Computed values

With TASK, we obtain for tin(II) fluoride (No. 129) a computed band-gap energy of 4.41 eV.

Calculations on CuAuPd₆ (No. 123) with DFT-r2SCAN yield a volume of 14.8 Å3/atom.

With DFT-r2SCAN, we obtain for RhTa₃ (No. 63) a ρ_calc of 16.00 g/cm3, an average distance from each atom to its closest neighbor of 2.764 Å, a lattice constant a of 6.476 Å, a lattice parameter b of 9.095 Å, a unit-cell parameter c of 4.551 Å and an average distance from the Ta site to its 14 nearest neighbors of 2.978 Å.

With DFT-r2SCAN, we obtain for AlSc4N5 (I4/m) a volume of 10.9 Å3/atom.